formula & case & method & remark & (0/-1) charge transition level above the VBM of 4H-SiC [eV] \\
\hline
interstitial H near the interface between nitrided SiO₂ and the (11-20) face of 4H-SiC & z = 1.4 Å into a-SiO₂ (z = 0 at interface 1), nearest bonded atoms 1 N at q = +1 and 1 Si at q = -1 & r2SCAN & one site in one model; a metastable level in HSE06; the H stays a proton, with its electrons on the stack's own atoms; the same calculation in HSE06 missed its lab check & 1.35 \\